Calculated properties

InN (indium(III) nitride), C dopant on a N site (CN), uncharged, spin magnetic moment 1 μB / r2SCAN meta-GGA (remark: rough, as its electronic state depends on the k-points) / distance of the carbon atom from its nominal lattice position 0.02 Å